When C40 CrSi$_2$ (-0.75% biaxial strain in the (0001) plane) is calculated with r²SCAN, the E$_{strained}$ − E$_{unstrained}$ is 1.963 meV/atom and the average in-plane stress (tensile positive) is -3.675 GPa. We ran GGA-PBEsol on Sn$_2$PbBaO$_6$ (I4mm) (remark: doubtful) and found that its hole eff. mass (directional harmonic avg.) is 1.214 m_0. Experimentally, unstrained NaK3S2O8 (glaserite, P-3m1) has a = 5.68, c = 7.309 Å and a density of 2.71 g/cm³. When glaserite NaK$_3$S$_2$O$_8$ (+2.4% biaxial strain in the (10-10) plane) is calculated with GGA-PBEsol, the unit-cell edge length c is 7.468 Å, the density is 2.630 g/cc, the avg. NN distance r$_{NN}$ is 1.816 Å, the shortest Na–neighbor distance in the first coordination shell is 2.329 Å, the distance from sodium to the furthest atom in its first coordination sphere is 2.418 Å and the relative change in the (10$\bar{1}$0) interplanar spacing is -1.376 %. When GdCu4Ga8 (Fmmm) is calculated with PBE+U, the volume per atom is 16.1 Å³ per atom. We ran PET-OMat-S+D3(BJ) (machine-learned potential) on AlB$_3$N$_2$P$_2$ (Imm2) and found that its minimum optical phonon frequency ω$_{min}$ at the Γ point (imaginary modes negative) is 32.87 cm^-1. When Zr$_4$SiC (Imma) (-0.8% biaxial strain in the (001) plane) is calculated with GGA-PBE, the calculated band gap E$_g$ is 0.00 eV. When MnAl2O4 spinel (Fd-3m) is calculated with HSE, the net magnetization is 0.00 μ_B/atom. We ran MACE-MPA-0 (machine-learned potential) on a sheet of WMoSe$_4$ and found that its ΔH$_f$ is -0.64 eV/atom. Experimentally, CrTe (P63/mmc) has a saturation moment per atom of 1.25 μB (0 K). When NiAs-type CrTe is calculated with LDA, the net magnetization is 1.67 μ_B/atom. When SnO (Cmce) is calculated with rev-vdW-DF2, the hole eff. mass (directional harmonic avg.) is 0.882 m_0. When MgSc (Pm-3m) is calculated with vdW-DF-cx, the electronic DOS in a window of about ±0.2 eV centered on the Fermi energy is 1.237 states/eV per atom and the Fermi velocity averaged over the Fermi surface is 3.178 10⁵ m/s. When GeSnO3 (Amm2) (at 7.5 GPa) is calculated with GW (G0W0 from LDA), the calculated minimum direct band gap is 4.593 eV. When NbBiPb$_2$O$_6$ (P4/mmm) is calculated with MACE-MPA-0 (machine-learned potential), the volume per atom is 15.7 Å³ per atom. We ran GGA-PBE on Bi$_3$NiK$_6$Sb$_2$ (Pmmn) and found that its net magnetization is 0.00 μ_B/atom. When Sc$_2$InBN$_4$ (P3m1) is calculated with PET-OMat-S (machine-learned potential), the volume per atom is 13.1 Å³ per atom. When Hf$_2$SnGe$_3$ (I$\bar{4}$m2) is calculated with GGA-PBE, the calculated band gap E$_g$ is 0.00 eV.